DFT results

α-Al2O3, fluorine interstitial defect
functional: r2SCAN with HSE06 band edges
remark: a lower state may be missing; such peaks were too low in GaN
peak emission energy Eem for electron capture at charge 0 (if radiative): 3.14 eV

the reaction BH3* → BH2* + H* on Ni(111)
functional: harmonic transition-state theory on RPBE//rev-vdW-DF2
log10(kf/s⁻¹) at 200 °C: 11.9
log10(kf/s⁻¹) at 300 °C: 12.2
log10(kf/s⁻¹) at 400 °C: 12.5
log10 of the site-normalized backward rate constant in s⁻¹ at unit coverages, 300 °C: 10.7
log10 of the reactive sticking coefficient at 300 °C: 0.0

gas-phase reaction [Sr(NEtMe)2]2 → 2 Sr(NEtMe)2
functional: a collision-limit estimate on PBE0-D3(BJ)
remark: not checked against measurements
log10 of the upper limit to the high-pressure-limit rate constant (s⁻¹) at 200 °C: -6.5
log10 of the upper limit to the high-pressure-limit rate constant (s⁻¹) at 300 °C: -1.9
log10 of the upper limit to the high-pressure-limit rate constant (s⁻¹) at 400 °C: 1.2

adsorbate-free Ru(0001), C atom (bonded to 2 O and C) of intact adsorbed acetic acid, coverage 0.99 per nm²
functional: PBEsol ΔSCF on r2SCAN+rVV10 geometries
binding energy Eb of the carbon 1s level with respect to the Fermi energy after calibration to one experimental line: 287.51 eV